DFT results

| formula | symmetry | case | theory | remark | result |
|---|---|---|---|---|---|
| TaV2TiSi4 | Pmm2, no. 25 | - | GGA-PBEsol | doubtful | a-axis length 2.975 Å; lattice constant b 7.986 Å; unit cell dimension c 4.741 Å |
| CoPdNi | P-3m1 | - | GGA-PBEsol | - | a-axis length 2.586 Å; unit cell dimension c 12.42 Å |
| PbBe2LiGe | P4/nmm, no. 129 | Si_Ge, site fraction 1/6 | GGA-PBE | - | a-axis length 3.907 Å; unit cell dimension c 11.07 Å; mean dopant–neighbour distance over the 4 closest atoms 2.342 Å; ΔV/V (per-atom volumes) -0.967 % |
| NiPdGe2 | P2_1/m, no. 11 | - | GGA-PBEsol | - | a-axis length 5.524 Å; lattice constant b 3.510 Å; unit cell dimension c 5.989 Å; ρ_calc 8.876 g/cc; mean nearest-neighbour distance 2.388 Å; interaxial angle β in the conventional cell 90.30 degrees |
| Hf3O | R-3c, no. 167 | F_O, site fraction 1/8 | GGA-PBE | - | a-axis length 5.616 Å; unit cell dimension c 15.41 Å; mean dopant–neighbour distance over the 6 closest atoms 2.347 Å; ΔV/V (per-atom volumes) 0.695 % |
| monoclinic ZrO2 | - | Hf_Zr, site fraction 1/8 | GGA-PBE | - | a-axis length 5.186 Å; lattice constant b 5.238 Å; unit cell dimension c 5.375 Å; mean dopant–neighbour distance over the 7 closest atoms 2.165 Å; ΔV/V (per-atom volumes) -0.202 % |
| InN | - | C_N, 12.5% C doping | r²SCAN | - | a-axis length 3.555 Å; unit cell dimension c 5.778 Å; mean dopant–neighbour distance over the 4 closest atoms 2.183 Å; ΔV/V (per-atom volumes) 1.134 % |
| SnGe2O6 | C2/c, no. 15 | - | GGA-PBEsol | - | a-axis length 10.10 Å; lattice constant b 9.012 Å; unit cell dimension c 5.646 Å; ρ_calc 4.935 g/cc; mean nearest-neighbour distance 1.793 Å; interaxial angle β in the conventional cell 109.5 degrees |
| ordered Ge0.75Si0.25O2 | C2, no. 5 | Al_Ge (site 2 of 2), site fraction 1/6 | r²SCAN | - | a-axis length 7.130 Å; lattice constant b 7.151 Å; unit cell dimension c 7.000 Å; mean dopant–neighbour distance over the 4 closest atoms 1.741 Å; ΔV/V (per-atom volumes) 2.467 % |
| ordered Sn0.1Si0.4Ge0.5 | Cm, no. 8 | - | GGA-PBEsol | - | a-axis length 6.930 Å; lattice constant b 4.001 Å; unit cell dimension c 16.56 Å |
| AlSc2YN4 | P2/m, no. 10 | - | LDA | - | a-axis length 5.464 Å; lattice constant b 3.157 Å; unit cell dimension c 5.501 Å |
| AuCu3Sn4 | C2/m | - | GGA-PBE | - | a-axis length 12.75 Å; lattice constant b 4.268 Å; unit cell dimension c 7.364 Å; ρ_calc 8.747 g/cc; mean nearest-neighbour distance 2.639 Å; interaxial angle β in the conventional cell 125.2 degrees |